Calculated properties

At the r2SCAN + spin-orbit coupling level, K2GaNpO6 (space group Fm-3m) shows a valence-band spin splitting Δv of 0.00 meV, a spin-splitting parameter α of the valence band of 0.00 eV Å, an energy separation of the spin-split conduction bands of 0.00 meV and a k-linear conduction-band spin-splitting coefficient of 0.00 eV Å.

According to r2SCAN + spin-orbit coupling, monoclinic zirconium(IV) oxide (ZrO2) (space group C2/m) has a valence-band spin splitting Δv of 0.00 meV, a spin-splitting parameter α of the valence band of 0.00 eV Å, an energy separation of the spin-split conduction bands of 0.00 meV and a k-linear conduction-band spin-splitting coefficient of 0.00 eV Å.

At the r2SCAN + spin-orbit coupling level, Aurivillius-phase SrBi2Ta2O9 (space group Cmc21) shows a valence-band spin splitting Δv of 1 meV, an energy separation of the spin-split conduction bands of 6 meV and a k-linear conduction-band spin-splitting coefficient of 0.27 eV Å.

According to r2SCAN + spin-orbit coupling, tetragonal Na4OBr2 (space group I4/mmm) has a valence-band spin splitting Δv of 0.00 meV, a spin-splitting parameter α of the valence band of 0.00 eV Å, an energy separation of the spin-split conduction bands of 0.00 meV and a k-linear conduction-band spin-splitting coefficient of 0.00 eV Å.

According to r2SCAN + spin-orbit coupling, triclinic C38H32Cl4Si2 (space group P-1) has a valence-band spin splitting Δv of 0.00 meV, a spin-splitting parameter α of the valence band of 0.00 eV Å, an energy separation of the spin-split conduction bands of 0.00 meV and a k-linear conduction-band spin-splitting coefficient of 0.00 eV Å.

According to r2SCAN + spin-orbit coupling, Ca3In2Ge3O12 (space group Ia-3d) has a valence-band spin splitting Δv of 0.00 meV, a spin-splitting parameter α of the valence band of 0.00 eV Å, an energy separation of the spin-split conduction bands of 0.00 meV and a k-linear conduction-band spin-splitting coefficient of 0.00 eV Å.

At the r2SCAN + spin-orbit coupling level, BeZnSn2As4 (space group I-42m) shows a valence-band spin splitting Δv of 0.00 meV, a spin-splitting parameter α of the valence band of 0.14 eV Å, an energy separation of the spin-split conduction bands of 2 meV and a k-linear conduction-band spin-splitting coefficient of 0.25 eV Å.

At the r2SCAN + spin-orbit coupling level, orthorhombic dilithium peroxide (Li2O2) (space group Pnma) shows a valence-band spin splitting Δv of 0.00 meV, a spin-splitting parameter α of the valence band of 0.00 eV Å, an energy separation of the spin-split conduction bands of 0.00 meV and a k-linear conduction-band spin-splitting coefficient of 0.00 eV Å.

At the r2SCAN + spin-orbit coupling level, LaBiO2Te (space group I4mm) shows a valence-band spin splitting Δv of 0.00 meV, an energy separation of the spin-split conduction bands of 13 meV and a k-linear conduction-band spin-splitting coefficient of 0.58 eV Å.

At the r2SCAN + spin-orbit coupling level, cubic Lu2Pd2O7 (space group Fd-3m) shows a valence-band spin splitting Δv of 0.00 meV, a spin-splitting parameter α of the valence band of 0.00 eV Å, an energy separation of the spin-split conduction bands of 0.00 meV and a k-linear conduction-band spin-splitting coefficient of 0.00 eV Å.

At the r2SCAN + spin-orbit coupling level, YAlSe3 (space group Cm) shows a valence-band spin splitting Δv of 0.00 meV, a spin-splitting parameter α of the valence band of 0.06 eV Å and an energy separation of the spin-split conduction bands of 3 meV.

At the r2SCAN + spin-orbit coupling level, orthorhombic Li5BS4 (space group Pmmn) shows a valence-band spin splitting Δv of 0.00 meV, a spin-splitting parameter α of the valence band of 0.00 eV Å, an energy separation of the spin-split conduction bands of 0.00 meV and a k-linear conduction-band spin-splitting coefficient of 0.00 eV Å.

At the r2SCAN + spin-orbit coupling level, rhombohedral Li2ZrTeO6 (space group R3) shows a valence-band spin splitting Δv of 2 meV and an energy separation of the spin-split conduction bands of 0.00 meV.

According to r2SCAN + spin-orbit coupling, monoclinic Rb3NaCu2P2 (space group Pm) has a valence-band spin splitting Δv of 4 meV, an energy separation of the spin-split conduction bands of 0.00 meV and a k-linear conduction-band spin-splitting coefficient of 0.07 eV Å.

At the r2SCAN + spin-orbit coupling level, Sr5Cu2N4 (space group P4/ncc) shows a valence-band spin splitting Δv of 0.00 meV, a spin-splitting parameter α of the valence band of 0.00 eV Å, an energy separation of the spin-split conduction bands of 0.00 meV and a k-linear conduction-band spin-splitting coefficient of 0.00 eV Å.

According to r2SCAN + spin-orbit coupling, tetragonal dipotassium tetrasulfide (KS2) (space group I-42d) has a valence-band spin splitting Δv of 0.00 meV and an energy separation of the spin-split conduction bands of 3 meV.

According to r2SCAN + spin-orbit coupling, orthorhombic AlHSe (space group Pnnm) has a valence-band spin splitting Δv of 0.00 meV, a spin-splitting parameter α of the valence band of 0.00 eV Å, an energy separation of the spin-split conduction bands of 0.00 meV and a k-linear conduction-band spin-splitting coefficient of 0.00 eV Å.

At the r2SCAN + spin-orbit coupling level, trigonal NaTe3 (space group P-3c1) shows a valence-band spin splitting Δv of 0.00 meV, a spin-splitting parameter α of the valence band of 0.00 eV Å, an energy separation of the spin-split conduction bands of 0.00 meV and a k-linear conduction-band spin-splitting coefficient of 0.00 eV Å.

At the r2SCAN + spin-orbit coupling level, C22H24S2 (space group P-1) shows a valence-band spin splitting Δv of 0.00 meV, a spin-splitting parameter α of the valence band of 0.00 eV Å, an energy separation of the spin-split conduction bands of 0.00 meV and a k-linear conduction-band spin-splitting coefficient of 0.00 eV Å.

According to r2SCAN + spin-orbit coupling, triclinic C20H26Cl4F2N8P4 (space group P-1) has a valence-band spin splitting Δv of 0.00 meV, a spin-splitting parameter α of the valence band of 0.00 eV Å, an energy separation of the spin-split conduction bands of 0.00 meV and a k-linear conduction-band spin-splitting coefficient of 0.00 eV Å.

At the r2SCAN + spin-orbit coupling level, C2H9N4O4P (space group Cc) shows a valence-band spin splitting Δv of 0.00 meV and an energy separation of the spin-split conduction bands of 0.00 meV.

According to r2SCAN + spin-orbit coupling, orthorhombic Sr5In2P6 (space group Pbam) has a valence-band spin splitting Δv of 0.00 meV, a spin-splitting parameter α of the valence band of 0.00 eV Å, an energy separation of the spin-split conduction bands of 0.00 meV and a k-linear conduction-band spin-splitting coefficient of 0.00 eV Å.

At the r2SCAN + spin-orbit coupling level, monoclinic Ca5N2S2 (space group C2/m) shows a valence-band spin splitting Δv of 0.00 meV, a spin-splitting parameter α of the valence band of 0.00 eV Å, an energy separation of the spin-split conduction bands of 0.00 meV and a k-linear conduction-band spin-splitting coefficient of 0.00 eV Å.

At the r2SCAN + spin-orbit coupling level, C18H16O4S2 (space group P-1) shows a valence-band spin splitting Δv of 0.00 meV, a spin-splitting parameter α of the valence band of 0.00 eV Å, an energy separation of the spin-split conduction bands of 0.00 meV and a k-linear conduction-band spin-splitting coefficient of 0.00 eV Å.